DFT (r2SCAN) predicts that orthorhombic Au2Zn3Ga intermetallic (Pmc21, #26) has a spectral extent of optical hyperbolicity of 0.00 eV and an interband ε2 averaged over 800–2500 nm of 80.
DFT (r2SCAN) gives orthorhombic Sc4C2S (Cmcm, #63) an average volume per atom of 15.5 Å^3/atom.